{"formula": "RuNiAl2 (110) surface", "sg": "P4/mmm, no. 123", "case": "6.3 Å film", "xc": "PBE", "density of states within about 0.2 eV of the Fermi energy [states/eV per atom]": 0.480}
{"formula": "Mg3Au", "sg": "P63/mmc", "xc": "PBE", "density of states within about 0.2 eV of the Fermi energy [states/eV per atom]": 0.309}
{"formula": "TaP", "sg": "P-6m2", "case": "(11-20) surface, 16.4 Å film", "xc": "PBEsol", "density of states within about 0.2 eV of the Fermi energy [states/eV per atom]": 0.365}
{"formula": "AgCd", "sg": "Pm-3m", "xc": "WC", "density of states within about 0.2 eV of the Fermi energy [states/eV per atom]": 0.250, "mean magnitude of the group velocity on the Fermi surface [10⁵ m/s]": 15.59}
{"formula": "Ru2Ir (0001) surface", "sg": "P-3m1, no. 164", "case": "13.2 Å film", "xc": "optB88-vdW", "density of states within about 0.2 eV of the Fermi energy [states/eV per atom]": 1.173}
{"formula": "PtSeTe (11-20) surface", "sg": "P3m1, no. 156", "case": "9.8 Å film", "xc": "PBE", "density of states within about 0.2 eV of the Fermi energy [states/eV per atom]": 0.398}
{"formula": "NaCl-type thorium nitride", "xc": "r2SCAN+rVV10", "density of states within about 0.2 eV of the Fermi energy [states/eV per atom]": 0.467, "mean magnitude of the group velocity on the Fermi surface [10⁵ m/s]": 7.414}
{"formula": "BaAl4", "sg": "I4/mmm, no. 139", "xc": "RPBE", "density of states within about 0.2 eV of the Fermi energy [states/eV per atom]": 0.267}
{"formula": "Ta2BP (11-20) surface", "sg": "R-3m, no. 166", "case": "10.0 Å film", "xc": "r2SCAN", "density of states within about 0.2 eV of the Fermi energy [states/eV per atom]": 0.309}
{"formula": "Ti2CTe2", "sg": "I4/mmm", "case": "sheet, 2 layers", "xc": "r2SCAN+rVV10", "density of states within about 0.2 eV of the Fermi energy [states/eV per atom]": 0.771}
{"formula": "Au2CuSn3 (10-10) surface", "sg": "P-3m1, no. 164", "case": "11.1 Å film", "xc": "PBEsol", "density of states within about 0.2 eV of the Fermi energy [states/eV per atom]": 0.455}
{"formula": "Ga3AsBi2", "sg": "Imm2", "case": "(010) surface, 19.4 Å film", "xc": "PBE+D4", "density of states within about 0.2 eV of the Fermi energy [states/eV per atom]": 0.042}